DFT results

CdPbSSe in R3m, neutral Se vacancy (VSe), 28-atom cell, chemical potentials of the pure elements by PBEsol => formation enthalpy 2.0 eV
Ag$_{5}$Au$_{3}$ in P-6m2, neutral Ag vacancy (VAg) (site 2 of 3), 24-atom supercell, Ag-rich conditions by PBE (remark: doubtful) => formation enthalpy 0.6 eV